DFT results

tetragonal Co2ZnMnSe4 in P-42m, no. 111
functional: PBEsol
remark: doubtful
enthalpy of mixing ΔH_mix from the P-43m end members MnCo3Se4 and MnZn3Se4: 55.19 meV per atom
ν_VRH: 0.295
v_L (polycrystal): 3.449 km/s
aggregate shear-wave velocity V_S: 1.860 km/s
θ_D from the mean sound velocity: 228.9 K